First-principles data

Formula, Space group, Theory, Density [g/cc], Signed distance to the hull of all other phases (positive above) [meV per atom], Cohesive energy Ec [eV/atom]
SnZnNaSb, "P21, no. 4", r2SCAN meta-GGA, 5.11, 57, 2.35